DFT results

Task: estimate the rev-vdW-DF2 on r2SCAN+rVV10 geometries result for one Kr atom in amorphous SiOCN with 11% H (modelled as Si40O40N18C10H14) (remark: not checked against measurements; the glass is a bond-switching model).
Answer: solution energy E_sol at the lowest-energy site (gas-phase reference, negative = bound, median over 5 simulation cells) -0.32 eV

Task: estimate the rev-vdW-DF2 on r2SCAN+rVV10 geometries result for one HF molecule in hydrogenated amorphous carbon (a-C:H, 36 at.% H, C96H54 cell) (remark: not checked against measurements; the glass is a bond-switching model).
Answer: solution energy E_sol at the lowest-energy site (gas-phase reference, negative = bound, median over 5 simulation cells) -0.50 eV

Q: What does r2SCAN on r2SCAN+rVV10 geometries give for one H2O molecule in BPSG (Si28B6P4O75 model, Si:B:P = 14:3:2) (remark: not checked against measurements; the glass is a bond-switching model)?
A: The solution energy E_sol at the lowest-energy site (gas-phase reference, negative = bound, median over 5 simulation cells) is -0.52 eV.

Q: What does PBE0-D3(BJ) on r2SCAN+rVV10 geometries give for one Kr atom in hydrogenated amorphous silicon carbide (SiC:H) with 42% H (modelled as Si40C44H60) (remark: not checked against measurements; the glass is a bond-switching model)?
A: The solution energy E_sol at the lowest-energy site (gas-phase reference, negative = bound, median over 5 simulation cells) is 0.14 eV.

Q: What does PBE0-D3(BJ) on r2SCAN+rVV10 geometries give for one Xe atom in Si44N62H26 supercell representing amorphous SiN:H with 20 at% H (remark: not checked against measurements; the glass is a bond-switching model; in some cells counted from a lower form of the glass)?
A: The solution energy E_sol at the lowest-energy site (gas-phase reference, negative = bound, median over 5 simulation cells) is 0.57 eV.

Task: estimate the r2SCAN+rVV10 result for one NO molecule in compacted amorphous SiO2 (remark: not checked against measurements; the glass is a bond-switching model; the search can miss sites where the gas takes an electron or reacts).
Answer: solution energy E_sol at the lowest-energy site (gas-phase reference, negative = bound, median over 5 simulation cells) -0.19 eV and dissolution energy at the most favorable site including zero-point energy (referenced to the free gas, negative for binding, median across 5 cells) -0.15 eV

Q: What does r2SCAN on r2SCAN+rVV10 geometries give for one Ar atom in amorphous SiBCN with 8 at.% H (Si28B24N54C8H10 model) (remark: not checked against measurements; the glass is a bond-switching model; in some cells counted from a lower form of the glass)?
A: The solution energy E_sol at the lowest-energy site (gas-phase reference, negative = bound, median over 5 simulation cells) is -0.05 eV.